When Re5B6 [Cmmm] is calculated with r2SCAN meta-GGA, the mass density is 15.59 g/cc, the decomposition energy ΔE_d (compound minus competing phases) is 386 meV per atom, the E_coh is 6.81 eV atom⁻¹ and the D(E_F) is 0.55 per eV per atom. When 1T-platinum disulfide is calculated with r2SCAN+rVV10, the formation energy per atom is -0.45 eV atom⁻¹. When PtS2 (P-3m1) is measured, the formation enthalpy is -0.3759 eV/atom. We ran r2SCAN+U on Cm₂MoO₆ [P2/c, monoclinic] and found that its calculated energy band gap is 1.59 eV. When CsCuHfSe3 [Cmcm] (elements: metals) is calculated with r2SCAN meta-GGA, the lowest formation energy of an A_B + B_A antisite defect pair is 1.97 eV. We ran r2SCAN meta-GGA on a (010) slab of intermetallic Mn₂CoSn [Imm2, orthorhombic] and found that its workfunction is 4.40 eV. When olivine-type CaYGaO₄ is calculated with r2SCAN meta-GGA, the net magnetic moment μ is 0.00 μ_B/atom. We ran r2SCAN+rVV10 on CsH [Pm-3m] and found that its modulus of rigidity is 12 GPa and its Young's modulus is 29 GPa. We ran r2SCAN meta-GGA on intermetallic Nb₂WAu [P4/nmm, tetragonal] and found that its volume is 17.2 Å³/atom.